Simulation summary

Task: estimate the r2SCAN meta-GGA result for Rb₃CrN₃ (space group C2/m).
Answer: slope of wavenumber versus pressure for the highest mode at the Brillouin zone centre 8.02 cm⁻¹ per GPa, mode Grüneisen parameter of the highest-frequency zone-center phonon 0.33, pressure-induced shift rate of the highest-frequency Raman peak 8.02 cm⁻¹ per GPa, minimum Grüneisen parameter of zone-center modes above 50 cm⁻¹ 0.22, bulk modulus under hydrostatic pressure 37 GPa and maximum zone-center phonon frequency without the nonanalytic correction 906 cm-1

Task: estimate the DD-r2SCANH with spin-orbit coupling result for NH4In2I3 (space group Amm2).
Answer: excess of the smallest direct bandgap over the fundamental bandgap at the DD-r2SCANH level 0.16 eV